rev-vdW-DF2 run on Ti3WTe8 (Imm2) finished: energy of formation = -0.44 eV/atom
GGA-PBE run on MoS2 (molybdenum disulfide), 2D sheet finished: energy of formation = -0.90 eV/atom
r²SCAN run on Re2NbTa (C2/m) (remark: doubtful: it includes the strain energy of another functional's geometry) finished: energy of formation = -0.21 eV/atom
PET-MAD-S 1.6 (machine-learned potential) run on AlSbP2Cl2 (P2/m) finished: energy of formation = -0.37 eV/atom
GGA-PBEsol run on HgZnMgTe3 (C222) finished: energy of formation = -0.44 eV/atom
WC run on Ga2TeS (R-3m) (remark: doubtful: it includes the strain energy of another functional's geometry) finished: energy of formation = -0.30 eV/atom
LAK run on MoW2Se9 (Cmmm) (remark: doubtful: it includes the strain energy of another functional's geometry) finished: energy of formation = 0.24 eV/atom
r²SCAN run on PdIrGe2 (P21) (remark: doubtful: it includes the strain energy of another functional's geometry) finished: energy of formation = -0.19 eV/atom
vdW-DF-cx run on Zr2SiGe (Immm) (remark: doubtful: it includes the strain energy of another functional's geometry) finished: energy of formation = -0.65 eV/atom
RPBE run on Pb2SSe (R-3m) (remark: doubtful: it includes the strain energy of another functional's geometry) finished: energy of formation = -0.55 eV/atom
PBE+D4 run on CdTe (P63/mmc) finished: energy of formation = -0.23 eV/atom; vs measured: CdTe (F-43m): formation enthalpy = -103 kJ/mol (298 K)
GGA-PBEsol run on NbV2RuO8 (Cmmm) finished: energy of formation = -2.25 eV/atom